Computed values

| Formula | Case | Method | Remark | Log10 of the rate constant of molecular desorption in s⁻¹ (150 °C) |
|---|---|---|---|---|
| α-cristobalite SiO2(101) with 4.9 Cl per nm² | HfCl4 adsorbed, 1.63 nm² cell | transition-state theory on ωB97M-V//r²SCAN+rVV10 | not checked against measurements | 12.5 |